{"compound": "PSeBr", "space_group": "R3m", "method": "SOGGA", "electron band mass [m0]": 0.41}
{"compound": "Cd3PbSTe3", "space_group": "P3m1", "method": "HISS+SOC", "electron band mass [m0]": 0.35}
{"compound": "ordered Mg0.5Zn0.5BeSe2", "space_group": "P-42m", "method": "DFT (r2SCAN)", "electron band mass [m0]": 0.24}
{"compound": "ZrSe2I2", "space_group": "C2/m", "method": "r2SCAN+D3(BJ)", "electron band mass [m0]": 1.04}
{"compound": "Y2SiGeO7", "space_group": "P21/m", "method": "SOGGA11", "electron band mass [m0]": 0.82}
{"compound": "MgGa2GeN4", "space_group": "Pmm2", "method": "DFT (r2SCAN)", "electron band mass [m0]": 0.20}
{"compound": "BaNa2S2", "space_group": "P-3m1", "method": "WC", "electron band mass [m0]": 0.28}
{"compound": "AlIn2ScO6", "space_group": "C2/m", "method": "hybrid DFT (HSE06)", "electron band mass [m0]": 0.33}
{"compound": "CdSnPAs", "space_group": "I212121", "method": "LAK", "electron band mass [m0]": 0.06}
{"compound": "LiRhS2", "space_group": "P-3m1", "method": "r2SCAN+D3(BJ)-ATM", "electron band mass [m0]": 0.60}
{"compound": "InAl2P2Bi", "space_group": "Cm", "method": "MS-B86bl", "electron band mass [m0]": 0.09}
{"compound": "CuLi2P", "space_group": "F-43m", "method": "DFT (r2SCAN)", "electron band mass [m0]": 0.58}
{"compound": "Ag2MgGeS4", "space_group": "P-42m", "method": "MVS", "electron band mass [m0]": 0.33}
{"compound": "Pb2MgS2Se", "space_group": "I4/mmm", "method": "SCAN", "electron band mass [m0]": 0.28}
{"compound": "Ga2Fr2P2O", "space_group": "C2/m", "method": "DFT (r2SCAN)", "electron band mass [m0]": 0.30}
{"compound": "SnCdGeO2Br2", "space_group": "Cm", "method": "rVV10", "electron band mass [m0]": 0.45}